{"formula": "gaseous Ti(OtBu)4", "case": "name: tetrakis(tert-butoxo)titanium", "xc": "binary-encounter-Bethe (BEB) theory on Hartree-Fock orbitals with an ωB97M-V threshold", "remark": "not checked against measurements", "peak total electron-impact ionization cross section [Å²]": 49.6, "electron energy at the peak of the ionization cross section [eV]": 81}
{"formula": "Mo((CH3)3CN)2(N(CH3)2)2 adsorbed on Si-terminated tetragonal MoSi2(112) precovered with 2.4 N(CH3)2 per nm²", "case": "1.65 nm² cell", "xc": "rev-vdW-DF2", "shortest bond from adsorbate Mo to surface Si [Å]": 3.20, "shortest bond from adsorbate Mo to surface Mo [Å]": 3.39, "shortest bond from adsorbate N to surface Si [Å]": 1.88, "longest C-C bond length within the adsorbate [Å]": 1.54, "longest Mo-N bond length within the adsorbate [Å]": 2.23, "longest C-N bond length within the adsorbate [Å]": 1.49}
{"formula": "amorphous Ga-Zn oxide (Ga:Zn = 2:1)", "case": "Ga atom (neighbours O at 1.82, 1.84 and 1.88 Å; H at 1.58 Å; nearest metal Zn at 2.90 Å; 1.58 Å from the defect) at an O vacancy with one H 4.1 Å away (charge -1; as H on metal; the missing O was bonded to 2 Ga and 1 Zn; the metals nearest to the vacant site are Zn at 1.3 Å, Ga at 1.4 Å, Ga at 2.5 Å, Ga at 3.3 Å and Ga at 3.7 Å)", "xc": "LAK on r2SCAN geometries", "remark": "such values missed their lab check; a learned potential made the glass; metals trap two of the electrons; includes a lasting rearrangement of the glass", "quadrupole coupling C_Q of ⁷¹Ga [MHz]": 10.7, "field-gradient asymmetry η": 0.72}
{"formula": "amorphous In-Ga oxide (In:Ga = 1:2)", "case": "O atom (bonded to 3 Ga; 3.78 Å from the defect) at interstitial H (charge +1; as a hydroxyl; nearest metals Ga at 2.4 Å, Ga at 2.5 Å, In at 3.0 Å, Ga at 3.2 Å and Ga at 3.3 Å)", "xc": "DFT-r2SCAN", "remark": "such values missed their lab check; a learned potential made the glass; includes a lasting rearrangement of the glass", "quadrupole coupling C_Q of ¹⁷O [MHz]": 4.21, "field-gradient asymmetry η": 0.58}
{"formula": "rhombohedral TiZrPb2O6", "sg": "R3m", "case": "potassium at an interstitial site", "xc": "DFT-r2SCAN", "remark": "this charge state isn't settled", "distance from the K atom to its nearest neighbour, O (charge +1) [Å]": 2.37, "distance from the K atom to its nearest neighbour, O (charge 0) [Å]": 2.36, "distance from the K atom to its nearest neighbour, O (charge -1) [Å]": 2.47}
{"formula": "bare Cu2O(111)", "case": "reaction TiCl4 → TiCl3* + Cl* (dissociative adsorption), 1.24 nm² cell", "xc": "r2SCAN+rVV10", "remark": "not checked against measurements", "reaction energy (from the separated reactants to the product, at the best site found) [eV]": -3.51}
{"formula": "Cl diffusion along the Σ19 (331)[1-10] symmetric tilt grain boundary in fcc Cu", "xc": "DFT-PBEsol", "remark": "the same calculation in r2SCAN missed its lab check", "migration barrier of the pair of substitutional Cl and a vacancy on Cu sites (along [1-10]) [eV]": 0.84, "migration barrier of the pair of substitutional Cl and a vacancy on Cu sites (along [11-6]) [eV]": 0.86, "migration barrier of the Cl interstitial or interstitialcy (along [1-10]) [eV]": 0.22, "migration barrier of the Cl interstitial or interstitialcy (along [11-6]) [eV]": 0.91}
{"formula": "wurtzite Al0.67Sc0.33N co-doped with Si on 2.08% of cation sites and C on 2.08% of anion sites", "case": "stress-free, one quasi-random Al31Sc16SiCN47 cell, uniform polarization reversal through the layered hexagonal structure", "xc": "DFT (LDA)", "remark": "the same calculation in r2SCAN+rVV10 missed its lab check; real films switch at far lower fields", "intrinsic coercive field from the path's steepest slope (forward) [MV/cm]": 8.9, "intrinsic coercive field from the path's steepest slope (backward) [MV/cm]": 9.3}
{"formula": "initially unpassivated InP(110) with hydrogen adsorbed to an areal density of 10.9 atoms/nm²", "case": "reaction 1/2 H2(g) → H(surface), 1.47 nm² cell", "xc": "r2SCAN+rVV10", "remark": "this method missed its lab check on metals; a rebuilt layer, which a real surface needn't reach", "mean reaction energy (from zero up to this coverage) [eV]": -0.09, "mean reaction energy (from 8.2 per nm² up to this coverage) [eV]": 0.33}
{"formula": "one C atom on a suspended h-BN monolayer with an SW defect", "case": "the relaxed defect's two sides differ, and one is called the upper, at its deepest site", "xc": "RPBE-D3(0) on r2SCAN+rVV10 geometries", "remark": "bonds of the sheet break open; new bonds form within the sheet; the atom heals the defect; a lower state that displaces an atom of the sheet isn't counted", "net spin moment [μB]": 2}
{"formula": "N2 adsorbed on the Si-terminated (112) surface of tetragonal WSi2 precovered with Si at 14.5 nm⁻²", "case": "1.24 nm² cell", "xc": "rev-vdW-DF2", "remark": "the surface itself rearranges; the layer rearranges into a lower form than its reference; an adsorbed state may be short-lived; the search may have missed a lower arrangement of the layer", "N-N bond length within the adsorbate [Å]": 1.10}
{"formula": "3C-SiC", "sg": "F-43m", "case": "complex formed by a silicon vacancy and a boron-for-silicon substitution, 3C polytype, charge -1, spin 1, about Cs symmetry, nucleus: B with 4 C at 1.66 to 1.79 Å, part of the defect, 4.96 Å from the atom with the most spin", "xc": "r2SCAN on HSE06 geometries", "remark": "the ground state is unsure; may be spin-contaminated", "net spin on the atom (in its Voronoi cell) [electrons]": 0.011}